Simulation summary

At the DFT (r2SCAN) level, the (10-1) surface of Sr2YIrO6 [P21/c] (ending in O over O and O) shows a work function Φ of 4.54 eV.